{"formula": "MnCl2 (manganese(II) chloride)", "sg": "No. 122", "xc": "PBE+U", "volume per atom [Å^3/atom]": 33.9}
{"formula": "Ba3Fe2O6", "sg": "No. 8", "xc": "r²SCAN", "volume per atom [Å^3/atom]": 19.6}